compound; case; theory; remark; log10 of the fractional coverage of physisorbed or chemisorbed intact molecules in equilibrium with the gas at 250 °C, not counting reactions
amorphous Si₃N₄, surface groups: 4.3 NH₂/nm² + 4.3 NH/nm²; FC6H4NH2 adsorbed, lateral cell area 1.16 nm², under 10 Pa of gas; transition-state theory on HSE06-D3(BJ)//r2SCAN+rVV10; "not checked against measurements; one patch of a glass that a learned potential made; the reference surface relaxed to a lower form; the slab has a lower form"; -4.7
amorphous SiO₂ surface with an OH density of 4.1 nm⁻²; bis(tert-butylimido)bis(dimethylamido)molybdenum adsorbed, lateral cell area 1.45 nm², under 10 Pa of gas; transition-state theory on rev-vdW-DF2//r2SCAN+rVV10; "not checked against measurements; one patch of a glass that a learned potential made; the slab has a lower form"; -6.0